DFT results

1. potassium ruthenium oxide (KRuO3) (R-3, No. 148): r²SCAN B0 82 GPa
2. copper hafnium oxide (CuHf2O5) (P1, No. 1): r²SCAN V/N 11.1 Å³/atom
3. S (Pa-3, No. 205): r²SCAN+D4 ρ 2.14 g cm⁻³, formation energy ΔEcp relative to the most competing phases 57 meV atom⁻¹ [lab value: S (rhombic α, Fddd): density 2.07 g/cm³ (293 K)]
4. Cs2Ag2HgAs2 (C2/m): HSE06 with spin-orbit coupling computed bandgap energy 2.18 eV